Calculated properties

When the neutral F interstitial in Cd3MgSeTe3 in P3m1 (32-atom cell, from the pure elements) is calculated with SevenNet-l3i5 (machine-learned potential), the formation enthalpy is -3.23 eV.
When the (010) surface of Hg3S2Se in Cmc21 (3.6 Å film) is calculated with r2SCAN meta-GGA, the E_surf is 0.17 J/m2.
When a B substitutional on C in NaCN4H3O in Pmma (1 in 4) is calculated with rev-vdW-DF2, the cell spin magnetic moment is 1 Bohr magnetons and the highest spin moment of any atom is 0.144 Bohr magnetons.
When the (100) surface of Cu2GeSSe2 in Cmc21 (17.3 Å film) is calculated with DFT (PBEsol), the E_surf is 0.23 J/m2.
We ran PET-MAD-S 1.6 (machine-learned potential) on a (110)-oriented surface of GeTaTi2 in P4/mmm (4.7 Å film) and found that its E_surf is 1.99 J/m2.
When a sheet of Bi3Sb3S4Te5 in P1 (2 layers) is calculated with BEEF-vdW, the calculated VBM–CBM gap is 0.40 eV.
We ran r2SCAN+SOC on a Zn substitutional on Al in AlBa2O6W in Fm-3m (1 in 4) and found that its energy of substitution is 2.16 eV.
When Ge2Nb3 in P4/mbm is calculated with mBEEF, the calculated VBM–CBM gap is 0.00 eV.
When a (11-20)-oriented surface of As3BGa4Sb2 in R3m (8.0 Å film) is calculated with DFT (PBEsol), the conduction band minimum below the vacuum level is 4.25 eV.
When a (010)-oriented surface of ruthenium monoboride (RuB) in Immm (4.9 Å film) is calculated with vdW-DF3-opt2, the work function φ is 5.72 eV.
We ran r2SCAN+SOC on a (100)-oriented surface of Ge3RuSr in I4mm (8.9 Å film) and found that its E_surf is 0.94 J/m2.
We ran r2SCAN meta-GGA on a neutral Au vacancy (next to 2 Au, 4 In and 2 Sb) in InAu2Sb in Pm (32-atom cell, from the pure elements) and found that its formation enthalpy is 0.49 eV.
We ran rVV10 on MoNbS8W2 in Pm and found that its average DOS within approximately ±0.4 eV of the Fermi level is 0.309 states/eV per atom, its G_Hill is 35.88 GPa, its VRH Young's modulus is 89.35 GPa and its Poisson's ratio νH in the Hill approximation is 0.245.
When a Hf substitutional on W in Fe3SiW2 in P63/mmc (8.33% Hf) is calculated with rev-vdW-DF2, the average DOS within approximately ±0.4 eV of the Fermi level is 1.130 states/eV per atom, the spin polarization near EF is -26.18 %, the cell spin magnetic moment is 24.29 Bohr magnetons and the highest spin moment of any atom is 1.373 Bohr magnetons.
We ran r2SCAN meta-GGA on a (110)-oriented surface of CsMoO3 in P21/m (8.0 Å film) and found that its average nearest-neighbour interatomic distance is 2.043 Å, its geometric slab thickness excluding atomic radii is 7.065 Å and its separation of the closest pair of atoms is 1.730 Å.
When a (10-10)-oriented surface of AgCl3Mg in P-31m (22.7 Å film) is calculated with DFT-LDA, the E_vac − E_VBM is 7.37 eV.
We ran r2SCAN+rVV10+SOC on the (100) surface of TaNbIn in I4mm (6.9 Å film) (remark: doubtful: it includes the strain energy of another functional's geometry) and found that its E_surf is 2.56 J/m2.
We ran mBEEF on CaPd6Sn6 in C2/m and found that its average DOS within approximately ±0.4 eV of the Fermi level is 0.405 states/eV per atom.
When CaCu3O4 in Cmmm is calculated with MACE-MPA-0 (machine-learned potential), the G_Hill is 42.58 GPa, the VRH Young's modulus is 111.3 GPa and the Poisson's ratio νH in the Hill approximation is 0.307.
We ran HSE06 hybrid DFT on a (11-20)-oriented surface of CMgTi2 in R-3m (7.7 Å film) and found that its work function φ is 3.40 eV.
When a (100)-oriented surface of HfMgSc in P4/nmm (11.1 Å film) is calculated with DFT (PBEsol), the average DOS within approximately ±0.2 eV of the Fermi level is 1.086 states/eV per atom.
When neutral Ni on the Ag site in AgAl4Ni3 in P4/mmm (32-atom cell) is calculated with r2SCAN meta-GGA, the mean radial displacement of the defect's first coordination shell (positive outward) is -0.072 Å and the greatest distance moved by any host atom is 0.132 Å.
We ran DFT (PBEsol) on SeV3 in Pm-3n and found that its compression modulus is 203 GPa.
When BaS3Te in Pnma is calculated with PET-OMat-S (machine-learned potential), the V/N is 29.6 Å³ per atom.